Simulation summary

## ZrI2Cl (space group Amm2), neutral I-on-Cl antisite, 32-atom cell
r2SCANh results
remark: doubtful
calculated max. energy gap near E_F: 0.847 eV

## PtPd2Te3Se3 (space group R3), two-dimensional structure, 2 monolayers
rVV10 results
calculated band gap E_g: 0.00 eV

## In3Ga4P3As4 (space group R3m), neutral In-on-Ga antisite (site 4 of 4), 42-atom cell
r2SCANh results
calculated max. energy gap near E_F: 0.801 eV
calculated E_gap (HOMO-LUMO): 0.801 eV

## AgAl5 (space group P4/mmm), Sn_Al (site 1 of 3), substitution level 1/20
r²SCAN results
unit-cell parameter a: 2.901 Å
length of lattice vector c: 11.82 Å
mean distance between the dopant and its 12 nearest neighbours: 2.923 Å
ΔV/V (per-atom volumes): 2.517 %

## wurtzite aluminum nitride (space group P63mc), Cr_Al, substitution level 1/36
HSE12s results
calculated max. energy gap near E_F: 2.082 eV
calculated E_gap (HOMO-LUMO): 1.136 eV
net spin magnetization integrated over the cell: 3 μ_B
largest atomic spin magnetic moment: 2.870 μ_B
lab value: undoped AlN (P63mc): band gap = 6.02 eV

## Hf2Zr5NbN8 (space group P2/m)
r²SCAN results
unit-cell parameter a: 6.448 Å
cell length b: 4.536 Å
length of lattice vector c: 7.209 Å

## UV2O6 (space group P-31m), neutral H_i, relative to the pure elements, supercell of 27 atoms
GGA-PBEsol results
ΔE_f: 0.14 eV

## RbCuMnTe2 (space group Imm2)
r²SCAN results
calculated max. energy gap near E_F: 1.664 eV
calculated E_gap (HOMO-LUMO): 1.664 eV

## SrAl2Te4 (space group I422), (100) surface plane, 8.2 Å slab
r²SCAN results
IP: 5.87 eV

## InAl3N2P2 (space group P3m1), (11-20) surface plane, 8.8 Å slab
GGA-PBEsol results
average nearest-neighbor distance: 2.044 Å
film thickness (nucleus to nucleus): 8.429 Å
shortest interatomic distance: 1.812 Å

## SrIrIn6 (space group Pmma)
r²SCAN results
unit-cell parameter a: 8.527 Å
cell length b: 4.374 Å
length of lattice vector c: 10.66 Å

## La5PAs4 (space group Immm), (100) surface plane, 4.3 Å slab
GGA-PBEsol results
surface energy per unit area: 1.03 J/m2

## MoAl12 (space group Im-3), Ni substituting for Al, 8.33% Ni
MS-PBEl results
N(E) within ~0.4 eV of E_F: 0.477 states/eV per atom

## Ba2MgAl2As4 (space group C2/m), neutral V_As (3-fold site), calculated in a cell of 36 atoms
r2SCAN+D3(BJ)-ATM results
calculated max. energy gap near E_F: 0.434 eV
calculated E_gap (HOMO-LUMO): 0.000 eV

## Au4Zn (space group R-3m), (10-11) surface plane, 5.0 Å slab
r²SCAN results
N(E) within ~0.2 eV of E_F: 0.280 states/eV per atom

## Ti3Fe3AsP2 (space group P-62m)
HSE06 results
calculated band gap E_g: 0.00 eV